Task: estimate the DFT (r2SCAN) result for Mg₂CdO₃ in P-3m1.
Answer: density 5.49 g/cm³, energy above competing phases 53 meV/atom and cohesive energy 4.52 eV/atom

Q: What does r²SCAN+U give for tetratitanium heptoxide in P1?
A: The shear modulus is 83 GPa and the Young's modulus is 218 GPa.

Task: estimate the r²SCAN+U result for BaZnCoF₇ in P2₁/c.
Answer: bulk modulus 66 GPa

Task: estimate the r²SCAN+rVV10 result for Rb₂AgNbSe₄ in Fddd.
Answer: formation energy -1.08 eV/atom

Q: What does r²SCAN with independent particles and HSE06's gap, where absorption reaches 1 per μm give for La3Al5O12 in Ia-3d (gap: HSE06, wavelength: 589, thickness: 500) (remark: 0.71 eV above the gap)?
A: The photon energy at which absorption reaches 1 per μm is 5.95 eV.

Q: What does DFT (r2SCAN) give for TaSi in Immm?
A: The volume is 16.4 Å³/atom.

Task: estimate the DFT (r2SCAN) result for MgCoGa(110) in Imma.
Answer: surface energy 1.37 J/m2

Q: What does DFT (r2SCAN) give for Y₂Co₇B₃(0001) in P6/mmm?
A: The surface energy is 2.11 J/m2.

Q: What does DFT (r2SCAN) give for Sr₂(CN₂)F₂(01-13) in P-3m1?
A: The surface energy is 0.55 J/m2.

Task: estimate the derived from the RPA on the spins' coupling (on r²SCAN+U's orbitals) result for CoC₆H₂O₄N₂·4H₂O in P-1 (remark: too small to rank the orders).
Answer: lead of the best antiparallel order over parallel spins by the RPA -0.1 meV per magnetic atom

Task: estimate the DFT (r2SCAN) result for SrIr2Ge2 in I4/mmm.
Answer: net magnetic moment 0.00 μB/atom

Q: What does hybrid DFT (HSE06) give for Mg2GeSiN4 in Pmn21?
A: The theoretical least direct gap is 4.00 eV.